First-principles data

Q: What does PBE give for O2PbSeZr (space group P4/mmm) (P = 15 GPa) (remark: doubtful: the cell may not be fully relaxed)?
A: The change in volume is -11.44 %.

Q: What does r2SCAN give for BaSrNb2O6 (space group P4/mmm) (at 10 GPa)?
A: The change in volume is -4.706 %.

Q: What does PBE give for HfMoN4Ti2 (space group P3m1) (P = 3 GPa)?
A: The change in volume is -1.048 %.

Task: estimate the PBEsol result for ordered Mg0.75Zn0.25O (space group P4/mmm) (P = 2.5 GPa).
Answer: change in volume -1.440 %

Task: estimate the r2SCAN result for Cu2Cd2N (space group P4/mmm) (at 1.5 GPa).
Answer: change in volume -2.297 %

Q: What does PBE give for K2TaNbO6 (space group P4/mmm) (at 5 GPa)?
A: The change in volume is -2.556 %.

Task: estimate the PBE result for Pb3SeTe2 (space group P-3m1) (P = 2 GPa).
Answer: change in volume -4.313 %

Task: estimate the PBE result for YZrS2 (space group R-3m) (at 9 GPa).
Answer: change in volume -6.699 %